{"formula": "Al1 Au1 Ga2 La1", "sg": "Imm2, orthorhombic", "xc": "r2SCAN", "ωp [eV]": 4.12, "rms Fermi velocity ⟨v_F²⟩^(1/2) [×10⁵ m/s]": 7.50, "product of electrical resistivity ρ and carrier mean free path λ [×10⁻¹⁶ Ω m²]": 22.8, "ωp,min [eV]": 3.75, "max. plasma freq. [eV]": 4.43, "best-axis ρλ [×10⁻¹⁶ Ω m²]": 20.1}
{"formula": "CuAlGe2S6", "sg": "C2/c", "xc": "r2SCAN + SOC", "hole-band spin splitting [meV]": 0.00, "valence-band spin-splitting coefficient α [eV Å]": 0.00, "spin-orbit-induced spin splitting in the conduction band [meV]": 0.00, "spin-splitting coefficient α for conduction electrons [eV Å]": 0.00}
{"formula": "Ir2 Ti3 Zn3", "sg": "P-62m, hexagonal", "xc": "r2SCAN", "ωp [eV]": 3.07, "rms Fermi velocity ⟨v_F²⟩^(1/2) [×10⁵ m/s]": 3.15, "product of electrical resistivity ρ and carrier mean free path λ [×10⁻¹⁶ Ω m²]": 17.9, "ωp,min [eV]": 3.00, "max. plasma freq. [eV]": 3.22, "best-axis ρλ [×10⁻¹⁶ Ω m²]": 17.4}
{"formula": "AgCrS2 (silver chromium disulfide)", "sg": "P63/mmc, hexagonal", "xc": "r2SCAN", "zz component of the S electric-field-gradient tensor in its principal axis system [×10²¹ V/m²]": 4.17, "sulfur electric field gradient (EFG) asymmetry parameter": 0.00, "modulus of the sulfur nuclear quadrupole coupling e²Qq/h [MHz]": 7.01, "highest nuclear quadrupole resonance frequency of sulfur [MHz]": 3.50}
{"formula": "Br8 La1 Na1 Pb2", "sg": "P2/m, monoclinic", "xc": "HSE06", "calculated energy gap [eV]": 4.02}
{"formula": "Bi4 Ca1 Pd3 Sr2", "sg": "P-4m2, tetragonal", "xc": "r2SCAN+rVV10", "calculated band-gap energy (incl. SOC) [eV]": 0.00}
{"formula": "K3PdHS2O6Cl2", "sg": "Cmc21", "xc": "r2SCAN shifted to the HSE06 gap", "a-axis refractive index at 589 nm": 1.88, "nb(589 nm)": 1.73, "c-axis refractive index at 589 nm": 1.71}
{"formula": "Al6 Ge1 Ru5", "sg": "Immm, orthorhombic", "xc": "r2SCAN", "optical reflectivity R at 450 nm [%]": 46, "optical reflectivity R at 550 nm [%]": 52, "optical reflectivity R at 633 nm [%]": 54, "optical reflectivity R at 650 nm [%]": 54}